DFT results

[DFT-LDA] HfPtS4 in P2/m: hole eff. mass (directional harmonic avg.) = 0.553 m_e
[GFN1-xTB (tight binding)] GaB₅N₄As₂ in P3m1, #156: DOS near EF (about ±0.4 eV) = 0.096 states/eV per atom